Calculations on rhombohedral CsBrF2 in R-3m, #166 (-0.75% (0001) biaxial strain) with r²SCAN yield a strain perpendicular to the (0001) plane of 0.496 %.